ωB97M-V//ωB97X-D3(BJ) predicts that gaseous Ru(cyclo[C(CH2CH2)CHCHCHCH])(dmpd) (dmpd: 2,4-dimethylpentadienyl) has a spin multiplicity M of the ground electronic state of 2.
ωB97M-V//PBE0-D3(BJ) predicts that gaseous MoCl4(OiPr) has a ground-state spin multiplicity, M = 2S + 1 of 2.
ωB97M-V//PBE0-D3(BJ) gives gaseous SiEt a ground-state spin multiplicity, M = 2S + 1 of 2.
ωB97M-V//ωB97X-D3(BJ) predicts that gaseous ReF (name: rhenium monofluoride) (remark: a ground state's spin is unsure) has a spin multiplicity of the lowest electronic state of 5.
ωB97M-V//ωB97X-D3(BJ) gives gaseous RhOBr⁻ (anion of: bromooxorhodium) a spin multiplicity of the lowest electronic state of 4.
ωB97M-V//PBE0-D3(BJ) gives gaseous ZrEt3 a ground-state spin multiplicity, M = 2S + 1 of 2.
ωB97M-V//ωB97X-D3(BJ) gives gaseous SiH(CH3)2 a spin multiplicity M of the ground electronic state of 2.
ωB97M-V//ωB97X-D3(BJ) gives gaseous PtO2 (name: platinum dioxide) a spin multiplicity of the lowest electronic state of 1.
ωB97M-V//ωB97X-D3(BJ) predicts that gaseous RuFCl⁺ (cation of: chlorofluororuthenium) has a spin multiplicity of the lowest electronic state of 4.
ωB97M-V//ωB97X-D3(BJ) gives gaseous SeCl⁺ (cation of: selenium monochloride) a spin multiplicity of the lowest electronic state of 3.
ωB97M-V//ωB97X-D3(BJ) gives gaseous MoCl3(NEt2) (name: trichloro(diethylamido)molybdenum) a spin multiplicity of the lowest electronic state of 3.
ωB97M-V//ωB97X-D3(BJ) predicts that gaseous WCl4Br⁺ (cation of: bromotetrachlorotungsten) has a spin multiplicity of the lowest electronic state of 1.